First-principles data

We ran r²SCAN on Bi₄RhScBa₃ in Cm and found that its crystallographic density Dx is 7.34 g/cm³, its energy above the lowest-energy combination of other phases is 59 meV atom⁻¹, its atomisation energy per atom is 3.69 eV/atom and its DOS at EF is 0.34 per eV per atom.
When Ga₃In₅Tl₃AuCs₈ in R3̄ is calculated with r²SCAN+rVV10, the crystallographic density Dx is 5.42 g/cm³, the energy above the lowest-energy combination of other phases is 21 meV atom⁻¹ and the atomisation energy per atom is 2.24 eV/atom.
When GaBiO₂ in P6₃/mmc is calculated with r²SCAN+rVV10, the crystallographic density Dx is 9.25 g/cm³, the energy above the lowest-energy combination of other phases is 285 meV atom⁻¹, the atomisation energy per atom is 4.17 eV/atom and the DOS at EF is 0.15 per eV per atom.
We ran r²SCAN on NiFe₃YCaSi₄ in Pmm2 (spin polarization neglected) and found that its crystallographic density Dx is 5.21 g/cm³, its atomisation energy per atom is 4.83 eV/atom and its DOS at EF is 0.556 per eV per atom.
We ran r²SCAN+rVV10 on In₃Co₃P₄ in P2₁/m and found that its crystallographic density Dx is 6.55 g/cm³, its energy above the lowest-energy combination of other phases is 76 meV atom⁻¹, its atomisation energy per atom is 4.02 eV/atom and its DOS at EF is 0.33 per eV per atom.
We ran r²SCAN on Al₂Co₂Mn₂SrSi₂ in P4mm and found that its crystallographic density Dx is 5.12 g/cm³, its energy above the lowest-energy combination of other phases is 112 meV atom⁻¹, its atomisation energy per atom is 4.18 eV/atom and its DOS at EF is 0.37 per eV per atom.
We ran GGA-PBEsol on GaSc₂LiH₂ in P6₃/mmc and found that its crystallographic density Dx is 3.47 g/cm³, its energy above the lowest-energy combination of other phases is 267 meV atom⁻¹ and its DOS at EF is 0.85 per eV per atom.
We ran r²SCAN on Mg₃Cs₄F₁₀ in Cmce and found that its crystallographic density Dx is 4.34 g/cm³, its energy above the lowest-energy combination of other phases is -2 meV atom⁻¹ and its atomisation energy per atom is 4.42 eV/atom.